At the r2SCAN+rVV10 shifted to the HSE06 gap level, Y2DyK3Se6 (C2/m, #12) shows a static index of refraction (electronic only) of 2.27, an optical permittivity ε_opt of 5.13, a 589 nm refractive index of 2.40, a long-wavelength refractive-index anisotropy of 0.116, a birefringence at a wavelength of 589 nm of 0.159 and an Abbe number Vd of 12.
According to r2SCAN+rVV10 shifted to the HSE06 gap, EuAtCl (Pnma, #62) has a static index of refraction (electronic only) of 2.06, an optical permittivity ε_opt of 4.24, a 589 nm refractive index of 2.12, a long-wavelength refractive-index anisotropy of 0.032, a birefringence at a wavelength of 589 nm of 0.038 and an Abbe number Vd of 24.
According to r2SCAN+U shifted to the HSE06 gap, Ti2MgSi4O12 (P1, #1) has a static index of refraction (electronic only) of 1.73, an optical permittivity ε_opt of 2.98, a 589 nm refractive index of 1.76, a long-wavelength refractive-index anisotropy of 0.031, a birefringence at a wavelength of 589 nm of 0.036 and a photon energy hν at the 1 per micron onset of direct absorption of 2.64 eV.
At the r2SCAN+rVV10 shifted to the HSE06 gap level, CrSbS4 (C2/m, #12) shows a static index of refraction (electronic only) of 3.00, an optical permittivity ε_opt of 8.99, a 589 nm refractive index of 3.71, a long-wavelength refractive-index anisotropy of 0.487, a birefringence at a wavelength of 589 nm of 1.508 and a photon energy hν at the 1 per micron onset of direct absorption of 1.57 eV.